In₃Ga₃P₄As₂ (Pmm2), neutral indium vacancy (VIn) (next to 4 P), 24-atom simulation cell | r2SCAN (remark: doubtful: the moment doesn't fit the electron count, so bands are partly filled on this k-mesh) | net spin moment of the cell: 2.417 μB | largest spin moment on one atom: 0.356 μB
413 MAX phase Ti₄AlN₃, bromine on the nitrogen site (BrN) (site 2 of 2), doped with 4.17% bromine | PBEsol (remark: doubtful: the moment doesn't fit the electron count, so bands are partly filled on this k-mesh) | net spin moment of the cell: 1.435 μB | largest spin moment on one atom: 0.054 μB
tau-MnAl (P4/mmm), Fe substituting for Al, 1 in 16 | HSE06 (remark: doubtful) | net spin moment of the cell: 57.88 μB
SrPbHf₂O₆ (Amm2), indium on the lead site (InPb), sublattice concentration 1/4 | r2SCAN+rVV10 | net spin moment of the cell: 1 μB | largest spin moment on one atom: 0.212 μB
LuWO₄Cl (P-1), neutral lutetium vacancy (VLu), 42-atom simulation cell | LDA | net spin moment of the cell: 1 μB | largest spin moment on one atom: 0.339 μB
CaSO₄ (I4₁/a), neutral sulfur vacancy (VS), 24-atom simulation cell | r2SCAN+D3(BJ) | net spin moment of the cell: 2 μB | largest spin moment on one atom: 0.425 μB
cubic perovskite RbCaH₃, yttrium on the calcium site (YCa), doped with 25% yttrium | mBJ (remark: doubtful: the moment doesn't fit the electron count, so bands are partly filled on this k-mesh) | net spin moment of the cell: 0.783 μB | largest spin moment on one atom: 0.345 μB
Ba₂Sc₂O₅ (C2/c), hydrogen on the oxygen site (HO) (site 2 of 4), sublattice concentration 1/20 | PBEsol (remark: doubtful: two programs disagree under PBEsol) | net spin moment of the cell: 1 μB
Cs2WO2F4 (C2/m), N substituting for O, 1 in 8 | r2SCAN+D3(BJ) | net spin moment of the cell: 1 μB | largest spin moment on one atom: 0.658 μB
wurtzite-derived BeSiN₂, neutral nitrogen vacancy (VN) (site 2 of 2), 32-atom simulation cell | PBEsol | net spin moment of the cell: 0.999 μB | largest spin moment on one atom: 0.157 μB
tetragonal KNbO₃, hafnium on the niobium site (HfNb), sublattice concentration 1/6 | r2SCAN | net spin moment of the cell: 0.999 μB | largest spin moment on one atom: 0.077 μB
ordered Y₃Sc₀.₅Ga₀.₅N₄ (R-3m), silicon on the nitrogen site (SiN) (site 2 of 4), sublattice concentration 1/24 | r2SCAN+rVV10 | net spin moment of the cell: 1 μB | largest spin moment on one atom: 0.364 μB
In3Al4As5Sb2 (Cm), Pb substituting for In (site 2 of 3), 1 in 9 | HSE12s (remark: doubtful) | net spin moment of the cell: 0.500 μB | largest spin moment on one atom: 0.066 μB
Mg3Cd2Zn2O7 (Cm), Cu substituting for Mg (site 3 of 3), 1 in 9 | PBEsol | net spin moment of the cell: 1 μB | largest spin moment on one atom: 0.569 μB
ordered Sn₀.₈Ge₀.₂SSe, neutral sulfur vacancy (VS) (site 1 of 5) in a sheet, 30-atom simulation cell | HSE06 (remark: doubtful) | net spin moment of the cell: 0.000 μB | largest spin moment on one atom: 0.000 μB
SrNi2TeO6 (R3), neutral Cu interstitial, 40-atom cell | TASK | net spin moment of the cell: 1.043 μB | largest spin moment on one atom: 1.618 μB
NaAlSe2 (C2/c), I substituting for Se, 1 in 16 | r2SCAN | net spin moment of the cell: 0.999 μB | largest spin moment on one atom: 0.207 μB
chalcopyrite MgSiAs₂, rhodium on the magnesium site (RhMg), sublattice concentration 1/16 | HSE06 | net spin moment of the cell: 1 μB | largest spin moment on one atom: 0.564 μB
Zr₃AgZn₂ (P4/mmm), vanadium on the zirconium site (13-fold site), sublattice concentration 1/12 | WC (remark: doubtful) | net spin moment of the cell: 1.623 μB
tetragonal LaVO₄ (I4₁/amd), platinum on the vanadium site (Pt_V), doped with 12.5% platinum | r2SCAN | net spin moment of the cell: 1 μB | largest spin moment on one atom: 0.344 μB
MgV₂O₂F₈, neutral vanadium vacancy (Vac_V) in a sheet, 26-atom simulation cell | LDA+U | net spin moment of the cell: 1 μB | largest spin moment on one atom: 0.309 μB
Bi₄Sb₂Se₃Te₆ (P3m1), neutral bismuth vacancy (VBi) (site 2 of 4), 45-atom simulation cell | r2SCAN+D3(BJ) (remark: doubtful: the moment doesn't fit the electron count, so bands are partly filled on this k-mesh) | net spin moment of the cell: 1.443 μB | largest spin moment on one atom: 0.385 μB
Ga₂SbBi (P-4m2), neutral bismuth vacancy (VBi), 32-atom simulation cell | PBEsol (remark: doubtful) | net spin moment of the cell: 0.006 μB | largest spin moment on one atom: 0.000 μB
BeHg₂Te₃ (P3m1), bismuth on the tellurium site (BiTe) (site 4 of 6), sublattice concentration 1/24 | HSEsol (remark: doubtful) | net spin moment of the cell: 0.000 μB | largest spin moment on one atom: 0.000 μB